formula; system; theory; quadrupole coupling eQVzz/h of ⁶⁹Ga [MHz]; net spin on the atom (in its Voronoi cell) [electrons]
GaN; substitutional Tc on the Ga site, charge +2, spin 1, about C3v symmetry, nucleus: Ga with 4 N at 1.92 to 2.02 Å, 3.24 Å from the atom with the most spin, mean of 6 alike; DD-PBE0 on HSE06 geometries; 28.3; 0.013